Computed values

compound, symmetry, case, method, remark, result
Y2PtCu, Pmc21, -, r2SCAN, -, electric field gradient Vzz at Pt -21.2 ×10²¹ V/m²; EFG asymmetry parameter η at the Pt site 0.75
LaPdSbO6, P312, Sb vacancy, r²SCAN with HSE06 band edges, -, unpaired electron count at charge +3 2
ZrSeS, P3m1, -, HSE06 with spin–orbit coupling, -, S_undoped(600 K) 56 uV/K
ReO2F3, P2_1/c, conduction-band electrons, HSE06 with spin–orbit coupling, "The electrons are so heavy that they may hop rather than move in bands, which the calculation assumes", maximum PF/τ at 300 K 4.4 ×10¹⁰ W/(m K² s); maximum PF/τ at 600 K 3.9 ×10¹⁰ W/(m K² s); maximum PF/τ at 900 K 3.6 ×10¹⁰ W/(m K² s)
La4SbAs2, Cmcm, -, r²SCAN+rVV10, -, D(EF) with spin-orbit interaction 0.65 per eV per atom
Sn4Co3, R-3m, -, r²SCAN with spin–orbit coupling, -, magneto-crystalline anisotropy energy density K_MCA -1.64 MJ/m³; magnetic anisotropy energy (MAE) -0.44 meV per magnetic atom
Ir2NiSc3, Cmmm, -, r2SCAN, -, electric field gradient Vzz at Ir -7.55 ×10²¹ V/m²; EFG asymmetry parameter η at the Ir site 0.20
CeSm3N4, Cmmm, -, r2SCAN, -, formation energy -1.74 eV atom⁻¹
RuY6Sb2, P-62m, -, r²SCAN+rVV10, -, magnitude of the Sb quadrupole coupling constant 33.6 MHz
Pd3Fe, R-3m, -, r²SCAN with spin–orbit coupling, -, Fe orbital moment for magnetization along the c axis 0.065 μ_B; orbital moment μL of Fe for spins parallel to the a axis 0.049 μ_B
hexagonal Pd2Si(10-10)/cubic GeTe(100) junction, -, -, r²SCAN+rVV10, -, closest atomic contact across the interface 2.49 Å
VBa2N3, Cmce, "Si_N, 8f position, fractional coordinates 0, 0.1, 0.37, synthesis conditions most favouring the defect", r²SCAN with HSE06 band edges, -, "E_f(q = 0, EF = E_VBM) 2.63 eV"